First-principles data

Calculations on Ag3Sn (Pmmn) (D0a structure, axes b < c < a) with r2SCAN yield a Bader charge of Sn on the site beside 12 Ag of 0.25 e, an Ag Bader charge (8 Ag, 4 Sn coordination), lower of 2 distinct site values of -0.09 e and a q_Bader(Ag), site coordinated by 8 Ag + 4 Sn, higher of its 2 distinct values of -0.07 e.

Calculations on vacancy-mediated migration of tin in AlNTi2 (P6_3/mmc) (on Al's site, paired with a vacancy of Al) with r2SCAN yield a Bader charge on Sn in the most stable configuration of -1.40 e, a Sn magnetic moment in the lowest-energy configuration of 0.01 Bohr magnetons, a ΔV_rel (ground state) of 3.7 Å³, a d_min(Sn-Ti) in the lowest-energy configuration of 2.80 angstrom and a d_min(Sn-Al) in the lowest-energy configuration of 2.98 angstrom.